First-principles data

With a dielectric-dependent hybrid+SOC, we obtain for BaZr0.5Ti0.5O3/Ba0.5Pb0.5HfO3 on a (001) PrScO3 substrate a hole barrier from the first layer into the second layer of -0.578 eV, a calculated band gap Eg of the first layer of 4.104 eV and a calculated band gap Eg of the second layer of 3.961 eV.
Calculations on LaAl0.25Sc0.75O3/bismuth scandate on a (001) BiScO3 substrate with a dielectric-dependent hybrid+SOC yield a hole barrier from the first layer into the second layer of -0.862 eV, a calculated band gap Eg of the first layer of 6.250 eV and a calculated band gap Eg of the second layer of 3.488 eV.
Calculations on β-Al0.5In0.5GaO3/β-Al0.25In0.25Ga1.5O3 on a (001) β-Ga2O3 substrate with a dielectric-dependent hybrid+SOC (remark: this method failed a lab check: barrier for holes) yield a hole barrier from the first layer into the second layer of 0.193 eV.
With HSE06+SOC, we obtain for Zn0.375Mg0.625S0.75Se0.25/germanium on a (110) GaAs substrate a hole barrier from the first layer into the second layer of -2.500 eV, a calculated band gap Eg of the first layer of 3.490 eV and a calculated band gap Eg of the second layer of 0.711 eV.
With a dielectric-dependent hybrid+SOC, we obtain for potassium tantalate/K0.5Ag0.5Ta0.75Nb0.25O3 on a (001) KTaO3 substrate a hole barrier from the first layer into the second layer of -0.324 eV, a calculated band gap Eg of the first layer of 3.775 eV and a calculated band gap Eg of the second layer of 3.218 eV.
With a dielectric-dependent hybrid+SOC, we obtain for silver tantalate/barium titanate on a (001) BaTiO3 substrate a hole barrier from the first layer into the second layer of 0.299 eV, a calculated band gap Eg of the first layer of 3.227 eV and a calculated band gap Eg of the second layer of 3.187 eV.
Calculations on ZnTe/AlP0.125Sb0.875 on AlSb(110) with HSE06+SOC yield a hole barrier from the first layer into the second layer of -0.368 eV, a calculated band gap Eg of the first layer of 1.843 eV and a calculated band gap Eg of the second layer of 1.416 eV.
Calculations on β-Al0.5Ga1.5O3/β-AlIn0.25Ga0.75O3 on β-Al0.5Ga1.5O3(−201) with a dielectric-dependent hybrid+SOC (remark: this method failed a lab check: barrier for holes) yield a hole barrier from the first layer into the second layer of -0.029 eV.
Calculations on Ba0.5Sr0.5HfO3/barium titanate on a (001) PrScO3 substrate with a dielectric-dependent hybrid+SOC yield a hole barrier from the first layer into the second layer of -0.780 eV, a calculated band gap Eg of the first layer of 6.011 eV and a calculated band gap Eg of the second layer of 3.127 eV.
With a dielectric-dependent hybrid+SOC, we obtain for strontium zirconate/CaZr0.5Sn0.5O3 on a (001) KTaO3 substrate a hole barrier from the first layer into the second layer of 0.162 eV, a calculated band gap Eg of the first layer of 5.897 eV and a calculated band gap Eg of the second layer of 6.653 eV.
Calculations on β-Al0.25Ga1.75O3/β-AlIn0.25Ga0.75O3 on β-Al0.25Ga1.75O3(−201) with a dielectric-dependent hybrid+SOC (remark: this method failed a lab check: barrier for holes) yield a hole barrier from the first layer into the second layer of 0.021 eV.
With HSE06+SOC, we obtain for germanium/In0.125Al0.5Ga0.375As on a (110) Ge substrate a hole barrier from the first layer into the second layer of 0.815 eV, a calculated band gap Eg of the first layer of 0.716 eV and a calculated band gap Eg of the second layer of 1.816 eV.
Calculations on indium phosphide/CdSTe (Te fraction 0.0625) on a (110) InP substrate with HSE06+SOC yield a hole barrier from the first layer into the second layer of 0.601 eV, a calculated band gap Eg of the first layer of 1.384 eV and a calculated band gap Eg of the second layer of 1.797 eV.
Calculations on Ca0.5Pb0.5ZrO3/Sr0.5Ca0.5SnO3 on a (001) Sr0.5Ca0.5SnO3 substrate with a dielectric-dependent hybrid+SOC yield a hole barrier from the first layer into the second layer of 1.771 eV, a calculated band gap Eg of the first layer of 4.303 eV and a calculated band gap Eg of the second layer of 4.622 eV.
Calculations on β-(Al0.125Ga0.875)2O3/β-Al0.5In0.25Ga1.25O3 on a (−201) β-Al0.5In0.25Ga1.25O3 substrate with a dielectric-dependent hybrid+SOC (remark: this method failed a lab check: barrier for holes) yield a hole barrier from the first layer into the second layer of -0.136 eV.
With HSE06+SOC, we obtain for AlGaAs (Al fraction 0.6875)/zinc selenide on a (110) Ge substrate a hole barrier from the first layer into the second layer of 0.664 eV, a calculated band gap Eg of the first layer of 1.948 eV and a calculated band gap Eg of the second layer of 2.319 eV.
Calculations on β-In0.25Ga1.75O3/β-Al0.75In0.25GaO3 on β-Ga2O3(−201) with a dielectric-dependent hybrid+SOC (remark: this method failed a lab check: barrier for holes) yield a hole barrier from the first layer into the second layer of 0.096 eV.
With a dielectric-dependent hybrid+SOC, we obtain for potassium tantalate/K0.5Na0.5NbO3 on a (001) PrScO3 substrate a hole barrier from the first layer into the second layer of -0.228 eV, a calculated band gap Eg of the first layer of 3.677 eV and a calculated band gap Eg of the second layer of 2.875 eV.
Calculations on In0.375Al0.625N/In0.375Ga0.625N on In0.375Ga0.625N(0001) with HSE06+SOC (remark: this method failed a lab check: barrier for holes) yield a hole barrier from the first layer into the second layer of -0.329 eV.
Calculations on β-Ga2O3/β-Al1.25In0.5Ga0.25O3 on a (−201) β-Ga2O3 substrate with a dielectric-dependent hybrid+SOC (remark: this method failed a lab check: barrier for holes) yield a hole barrier from the first layer into the second layer of -0.088 eV.
With a dielectric-dependent hybrid+SOC, we obtain for β-(In0.125Ga0.875)2O3/β-AlIn0.5Ga0.5O3 on a (010) β-AlIn0.5Ga0.5O3 substrate (remark: this method failed a lab check: barrier for holes) a hole barrier from the first layer into the second layer of 0.059 eV.
Calculations on cadmium selenide/AlGaSb (Al fraction 0.3125) on a (110) GaSb substrate with HSE06+SOC yield a hole barrier from the first layer into the second layer of -1.407 eV, a calculated band gap Eg of the first layer of 1.389 eV and a calculated band gap Eg of the second layer of 0.983 eV.
Calculations on β-AlIn0.25Ga0.75O3/β-(In0.125Ga0.875)2O3 on a (010) β-(In0.125Ga0.875)2O3 substrate with a dielectric-dependent hybrid+SOC (remark: this method failed a lab check: barrier for holes) yield a hole barrier from the first layer into the second layer of -0.017 eV.
Calculations on β-(Al0.75In0.25)2O3/β-(In0.125Ga0.875)2O3 on a (010) β-(In0.125Ga0.875)2O3 substrate with a dielectric-dependent hybrid+SOC (remark: this method failed a lab check: barrier for holes) yield a hole barrier from the first layer into the second layer of -0.168 eV.
Calculations on zinc selenide/InGaP (In fraction 0.25) on a (110) Ge substrate with HSE06+SOC yield a hole barrier from the first layer into the second layer of -0.525 eV, a calculated band gap Eg of the first layer of 2.319 eV and a calculated band gap Eg of the second layer of 1.904 eV.
Calculations on GaAsSb (Sb fraction 0.75)/In0.4375Ga0.5625P0.3125Sb0.6875 on a (110) InAs substrate with HSE06+SOC yield a hole barrier from the first layer into the second layer of 0.085 eV and a calculated band gap Eg of the first layer of 0.314 eV.
Calculations on CaHf0.75Ti0.25O3/BiSc0.5In0.5O3 on a (001) CaHf0.75Ti0.25O3 substrate with a dielectric-dependent hybrid+SOC yield a hole barrier from the first layer into the second layer of -1.308 eV, a calculated band gap Eg of the first layer of 5.063 eV and a calculated band gap Eg of the second layer of 3.546 eV.
Calculations on KNbO3/Ba0.5Ca0.5HfO3 on KNbO3(001) with a dielectric-dependent hybrid+SOC yield a hole barrier from the first layer into the second layer of 0.336 eV, a calculated band gap Eg of the first layer of 2.889 eV and a calculated band gap Eg of the second layer of 5.929 eV.
Calculations on silver tantalate/yttrium scandate on a (001) YScO3 substrate with a dielectric-dependent hybrid+SOC yield a hole barrier from the first layer into the second layer of 0.640 eV, a calculated band gap Eg of the first layer of 3.304 eV and a calculated band gap Eg of the second layer of 6.718 eV.
With HSE06+SOC, we obtain for AlGaN (Al fraction 0.4375)/AlGaN (Al fraction 0.125) on a (0001) GaN substrate (remark: this method failed a lab check: barrier for holes) a hole barrier from the first layer into the second layer of -0.172 eV.
With a dielectric-dependent hybrid+SOC, we obtain for CaSn0.25Ti0.75O3/AgTa0.25Nb0.75O3 on SrTiO3(001) a hole barrier from the first layer into the second layer of -1.108 eV, a calculated band gap Eg of the first layer of 4.218 eV and a calculated band gap Eg of the second layer of 2.380 eV.
With a dielectric-dependent hybrid+SOC, we obtain for β-Al1.25In0.5Ga0.25O3/β-(Al0.25Ga0.75)2O3 on a (010) β-Ga2O3 substrate (remark: this method failed a lab check: barrier for holes) a hole barrier from the first layer into the second layer of -0.213 eV.